NiSi (Pnma), added P atom, having taken the site of one Si, which it pushed off / r2SCAN (remark: another form has nearly the same energy) / P offset from the closest perfect-lattice Si site: 0.25 angstrom